Computed values

With r2SCAN, we obtain for Cu substituting for Mn in MnFePd3Ni3 (space group P4mm) (1 in 4) a density of states within about 0.4 eV of the Fermi energy of 0.600 states/eV per atom, a near-E<sub>F</sub> spin polarization of -49.23 %, a M<sub>tot</sub> per cell of 36.26 Bohr magnetons and a highest spin magnetic moment among all atomic sites of 3.938 Bohr magnetons. With MS-PBEl, we obtain for Zn<sub>Pt</sub> in tetragonal Ru<sub>2</sub>PtCuAl<sub>2</sub> (space group P4/mmm) (1 in 4) a density of states within about 0.4 eV of the Fermi energy of 0.773 states/eV per atom. Calculations on a neutral Ta-on-Al antisite in TaAl (space group P63/mmc) (36-atom cell) with r2SCAN yield a density of states within about 0.4 eV of the Fermi energy of 0.489 states/eV per atom. With r²SCAN+SOC, we obtain for tetragonal Ba<sub>2</sub>Au<sub>3</sub>AgGa<sub>4</sub> (space group P-4m2) a density of states within about 0.4 eV of the Fermi energy of 0.508 states/eV per atom. With r2SCAN, we obtain for Ta<sub>Ti</sub> in cubic TiMn<sub>2</sub>Ge (space group Fm-3m) (1 in 8) (remark: doubtful) a density of states within about 0.4 eV of the Fermi energy of 0.554 states/eV per atom, a near-E<sub>F</sub> spin polarization of -11.96 %, a M<sub>tot</sub> per cell of 38.62 Bohr magnetons and a highest spin magnetic moment among all atomic sites of 3.222 Bohr magnetons. With v2-sregTM, we obtain for Fe substituting for Ga in Nb2GaC MAX phase (space group P63/mmc) (25% Fe) a density of states within about 0.4 eV of the Fermi energy of 0.439 states/eV per atom, a near-E<sub>F</sub> spin polarization of -3.29 %, a M<sub>tot</sub> per cell of 1.353 Bohr magnetons and a highest spin magnetic moment among all atomic sites of 1.770 Bohr magnetons. Calculations on SnPtS2Te2 (space group P3m1) with HSE06+D3(BJ) yield a density of states within about 0.4 eV of the Fermi energy of 0.199 states/eV per atom. Calculations on Ti6Rh8NiPd (space group I4/mmm) with WC (remark: doubtful: the average over energy may be far from the value at the Fermi level itself, and can even change the other way) yield a density of states within about 0.4 eV of the Fermi energy of 0.779 states/eV per atom. Calculations on a neutral C interstitial in ZrPd14Au (space group P4/mmm) (32-atom cell) with r2SCAN yield a density of states within about 0.4 eV of the Fermi energy of 0.890 states/eV per atom. With PBEsol, we obtain for Cr<sub>Fe</sub> (site 2 of 3) in trigonal Fe<sub>2</sub>Co<sub>3</sub>Ge (space group P-3m1) (1 in 12) a density of states within about 0.4 eV of the Fermi energy of 0.904 states/eV per atom, a near-E<sub>F</sub> spin polarization of -51.56 %, a M<sub>tot</sub> per cell of 57.86 Bohr magnetons and a highest spin magnetic moment among all atomic sites of 2.807 Bohr magnetons. With PBEsol, we obtain for Al<sub>La</sub><sup>0</sup> in cubic La<sub>3</sub>AlO (space group Pm-3m) (40-atom cell) a density of states within about 0.4 eV of the Fermi energy of 0.706 states/eV per atom. With r2SCAN, we obtain for a neutral Hf interstitial in Hf5In3 (space group P63/mcm) (32-atom cell) a density of states within about 0.4 eV of the Fermi energy of 0.828 states/eV per atom.